DFT results

| crystal | system | method | remark | core-level Zr 3d5/2 binding-energy shift (relative to the substrate's own line) [eV] |
|---|---|---|---|---|
| clean (-111) face of ZrO<sub>2</sub> in the monoclinic phase | surface Zr atom (bonded to 6 O, and to Cl of the adsorbate; 1.3 Å below the adsorbate-free surface's top heavy atom) beside intact adsorbed AlMe2Cl, surface concentration Γ = 0.75 nm⁻² | HSE06 ΔSCF on r²SCAN+rVV10 geometries | its lab check passed, but had no case like this; less sure for a transition metal in a compound | 0.10 |